{"compound": "Fe3Al", "space_group": "Fm-3m", "system": "+1.5% uniaxial strain along [110]", "method": "HSE06", "magnetic moment per atom [μB per atom]": 1.99, "experiment": "unstrained Fe3Al (Fm-3m): saturation moment per atom = 1.3 μB"}